Computed values

Formula; Symmetry; System; Method; Remark; Result
thulium trihydride (TmH₃); No. 194; (101̄1) face, 8.3-Å-thick slab; DFT (PBEsol); doubtful: the cells may differ in a second way, such as a distortion that only some of them made, so their differences needn't come from the stated change; surface formation energy 0.82 J/m²
HfZrTiTe₃Se₃; No. 8; -; DFT-LDA; -; density of electronic states g(E) within roughly 0.4 eV on either side of the Fermi level 0.358 states/eV per atom
MoPd₂; No. 166; -; OFR2; -; computed E_gap 0.00 eV
In4Ga3AlP8; Pm; neutral Ga vacancy (site 2 of 3), 32-atom cell, from the pure elements; DFT (PBEsol); -; formation enthalpy 4.02 eV
(1 1 0) MnFe₂PdNi₂ surface; No. 123; 5.5-Å-thick slab; SevenNet-0 (machine-learned potential); -; surface formation energy 1.59 J/m²
In5AlPSb5; P1; Cd substituting for In (site 2 of 5), 1 in 20; HSE06 hybrid DFT; -; substitution energy E_sub 0.50 eV
InGa₂Al₃P₆; No. 156; neutral Al antisite on the In site (Al_In), 48-atom supercell, referenced to the pure elements; OFR2; doubtful: it includes the strain energy of another functional's geometry; formation enthalpy -0.91 eV
Cu2O3; Cmmm; neutral Cu vacancy (site 2 of 3), 30-atom cell; r2SCAN meta-GGA; -; "mean outward displacement of first-shell atoms from the defect site -0.031 angstrom; greatest distance moved by any host atom 0.193 angstrom"
La2ZnCrO6; R-3; (11-20) surface, 8.3 Å film; HSE06 hybrid DFT; doubtful: it includes the strain energy of another functional's geometry; surface formation energy 0.88 J/m²
ZrGeSeTe₃; No. 36; substitutional P impurity at the Se site (P_Se), 1-in-6 replacement; HSE06+D3(BJ); -; "computed largest spacing between adjacent energy levels near the Fermi level 0.805 eV; computed energy gap between occupied and unoccupied states 0.000 eV"
Ag₃GaAl₂; No. 59; neutral Al vacancy (V_Al), 24-atom supercell, referenced to the pure elements; DFT (PBEsol); doubtful; formation enthalpy 0.76 eV
Cr8Ru5; -; (10-11) film, about 8 Å thick, with Mo for the outermost Cr; DFT (PBEsol); -; density of electronic states g(E) within roughly 0.2 eV on either side of the Fermi level 1.182 states/eV per atom
V4AuCuC2; P-6m2; Pt substituting for Cu, 1 in 4; HISS; -; density of electronic states g(E) within roughly 0.4 eV on either side of the Fermi level 0.432 states/eV per atom
BaPtTe; No. 194; -; SevenNet-l3i5 (machine-learned potential); -; mean atomic volume 30.1 Å³ per atom
(0 0 1) LiGaSi₂O₆ surface; No. 15; 9.9-Å-thick slab; r2SCAN meta-GGA; -; surface formation energy 1.53 J/m²
Ca₆La₃Al₂GaN₃; No. 12; -; DFT (PBEsol); -; E_form -0.69 eV/atom
Ba3In2Ge2; Immm; (100) surface, 11.2 Å film; r2SCAN+SOC; -; work function Φ 3.16 eV
scandium tantalate (ScTaO₄); No. 31; (1 0 0) face, 3.9-Å-thick slab; r2SCAN+rVV10; doubtful: it includes the strain energy of another functional's geometry; surface formation energy 0.59 J/m²
Sr₂PtAuAl₁₂; No. 139; -; HSEsol+SOC; -; computed E_gap 0.00 eV
Mg₆S₅Se; No. 12; -; HSE06 hybrid DFT; -; mean atomic volume 18.0 Å³ per atom
ZrNbGa; P4/nmm; (100) surface, 3.8 Å film; r2SCAN+D3(BJ)-ATM; -; work function Φ 3.79 eV
HfPdTe₄; No. 164; substitutional I impurity at the Te site (I_Te) (next to 3 Pd), 1-in-16 replacement; MACE-MPA-0 (machine-learned potential); doubtful: it includes the strain energy of another functional's geometry; substitution energy E_sub 0.02 eV
Mg2Zn6S5Se3; P3m1; Li substituting for Zn (site 3 of 6), 1 in 18; r2SCAN+SOC; doubtful: it includes the strain energy of another functional's geometry; substitution energy E_sub 0.39 eV
orthorhombic CuGeO3; Pmma; B substituting for Ge, 1 in 8; r2SCAN+D3(BJ); not the ground state; substitution energy E_sub -0.41 eV